Crystal & Symmetry & Method & ε′(633 nm) & ε″(633 nm) \\
\hline
orthorhombic ZrTa$_{2}$Mo & Immm & r2SCAN & -1.8 & 21 \\
tetragonal Ir$_{2}$InB$_{2}$ & I4/mmm & r2SCAN & 14 & 14 \\
SmNi2Si2 & I4/mmm & r2SCAN & -0.94 & 9.5 \\
RhSi & Pnma & r2SCAN & 19 & 10 \\
monoclinic Sr$_{2}$Ru$_{2}$BP$_{2}$ & C2/m & r2SCAN & 7.3 & 10 \\
Nb4InB2As & P-6m2 & r2SCAN & 7.4 & 18 \\
tetragonal Y$_{2}$Sc$_{2}$Sn$_{2}$N & I4/mmm & r2SCAN & 5.2 & 16 \\
hexagonal Mg$_{5}$Au$_{3}$ & P6$_{3}$/mcm & r2SCAN & -23 & 13 \\
A15 Nb$_{3}$Au & - & r2SCAN & -7.3 & 32 \\
Pd2ZrSn & Fm-3m & r2SCAN & 6.2 & 15 \\
tetragonal Y$_{4}$MgRh$_{5}$ & P4/mmm & r2SCAN & -5.2 & 11 \\
tetragonal Sr$_{2}$PtGa$_{4}$Ge$_{3}$ & P-4m2 & r2SCAN & -1.8 & 25 \\
CuGa5 & I4/mcm & r2SCAN & -43 & 39 \\
tetragonal Pt$_{2}$AgZn$_{3}$ & P4/mmm & r2SCAN & -10 & 12 \\
trigonal Ti$_{8}$In$_{4}$BN$_{3}$ & P-3m1 & r2SCAN & 3.5 & 20 \\
Pd12AlBi3 & P4/mmm & r2SCAN & -4.3 & 37 \\
tetragonal Ba$_{2}$MgPd$_{3}$Sn$_{4}$ & P-4m2 & r2SCAN & -7.1 & 10 \\
tetragonal La$_{2}$PdGa$_{8}$ & P4/mmm & r2SCAN & -11 & 31 \\
orthorhombic Mg$_{2}$RuRhAs$_{2}$ & Ibam & r2SCAN & 6.2 & 11 \\
hexagonal Ag$_{3}$Au$_{3}$In & P6$_{3}$/m & r2SCAN & -19 & 6.5 \\
Sc4Ni7Ge6 & Im-3m & r2SCAN & -2.7 & 17 \\
orthorhombic CaIrSn & Pnma & r2SCAN & -6.3 & 19 \\
trigonal Y$_{3}$SbTe$_{2}$ & P-3m1 & r2SCAN+rVV10 & 4.2 & 3.6 \\
tetragonal Zr$_{3}$Co$_{2}$Pd & P4/mmm & r2SCAN & 1.1 & 17 \\
tetragonal Nb$_{3}$WMo$_{4}$ & P4/mmm & r2SCAN & -3.1 & 21 \\
monoclinic YPtAl$_{3}$ & P2$_{1}$/m & r2SCAN & -1.2 & 21 \\
cubic La$_{2}$Pd$_{21}$Si$_{6}$ & Fm-3m & r2SCAN & -3.2 & 24 \\
orthorhombic YMg$_{4}$Al$_{2}$ & Cmmm & r2SCAN & -14 & 26 \\
orthorhombic YSe$_{2}$S & Cmcm & r2SCAN+rVV10 & -8.3 & 2.0 \\
orthorhombic Ca$_{3}$Zn$_{9}$Ga$_{2}$ & Immm & r2SCAN & -13 & 23 \\
rhombohedral Zr$_{2}$PS$_{2}$ & R-3m & r2SCAN+rVV10 & -0.14 & 8.0 \\
tetragonal Mg$_{3}$Rh$_{4}$Sn & P4/mmm & r2SCAN & -3.4 & 17 \\